First-principles data

| compound | system | method | vacuum-referenced VBM of the slab's upper half [eV] | conduction band edge of the slab's upper half on the absolute (vacuum) scale [eV] |
|---|---|---|---|---|
| HCl/m-WO3(001) at a coverage of 5.5 HCl per nm², starting from the clean surface | A = 1.08 nm² per surface cell | HSE06//r²SCAN+rVV10 | -8.39 | -5.98 |